DFT results

| crystal | space group | system | method | remark | result |
|---|---|---|---|---|---|
| Al2S2Se | C2/m | sheet, 4 layers | r2SCAN+D4 | - | ionization potential 6.2 eV |
| lutetium stannate | #227 | - | MACE-MPA-0 (machine-learned potential) | - | atomic volume 13 Å³/atom |
| GaIn4P4Sb | #44 | - | r2SCAN meta-GGA | - | cell length a 4.198 angstrom; b-axis length 4.200 angstrom; cell parameter along the c axis 29.80 angstrom; mass density 4.897 g/cm³; mean nearest-neighbour distance 2.546 angstrom; shortest interatomic distance 2.440 angstrom |
| Mg4LaIr2 | P42/mnm | (100) surface, 4.2 Å film | r2SCAN meta-GGA | - | specific surface energy 1.2 J/m^2 |
| La4Si2Sb | I-42d | Ni substituting for Si, 1 in 8 | DFT-LDA | - | density of states within about 0.4 eV of the Fermi energy 0.759 states/eV per atom |
| PtSe6Ta2 | #12 | 2D sheet, N = 2 layers | optB88-vdW | - | density of states within about 0.2 eV of the Fermi energy 0.163 states/eV per atom |
| AgNCO | P21/m | Pt substituting for Ag, 1 in 8 | vdW-DF-cx | - | calculated widest gap in the density of states around EF 2.500 eV; calculated occupied-unoccupied gap 0.020 eV |
| Ca4InSnGe4 | P4/m | - | BEEF-vdW | - | formation energy per atom -0.5 eV per atom |
| Y2CSe | P63/mmc | N substituting for C, 1 in 8 | GGA-PBEsol | - | substitution energy -2.8 eV |
| CrPd14V | #123 | neutral Pd vacancy (Vac_Pd) (site 1 of 5), simulation box of 32 atoms | r2SCAN meta-GGA | - | density of states within about 0.4 eV of the Fermi energy 1.200 states/eV per atom; spin polarization ratio near the Fermi energy 30.28 %; total spin magnetic moment of the cell 7.131 μB; highest spin magnetic moment among all atomic sites 3.396 μB |
| cubic zirconium vanadate | #205 | - | HSE06 hybrid DFT | - | formation energy per atom -2.8 eV per atom |
| In4Rh5Zr (110) surface | #123 | thickness t = 6.9 Å | GGA-PBEsol | - | specific surface energy 1.4 J/m^2 |
| MgBi2 | C2/m | (001) surface, 8.6 Å film | r2SCAN meta-GGA | - | calculated electronic band gap 0.0 eV |
| Co4Ga3Ge | #123 | - | r2SCAN meta-GGA | - | calculated electronic band gap 0.0 eV |
| Ag6Sn2Zn | #71 | neutral Zn antisite on the Ag site (ZnAg) (11-fold site), 27-atom supercell, referenced to the pure elements | r2SCAN meta-GGA | - | ΔEf 0.0 eV |
| AsHf4PSb2 (11-20) surface | #164 | thickness t = 3.8 Å | HSE06 hybrid DFT | doubtful | WF 4.5 eV |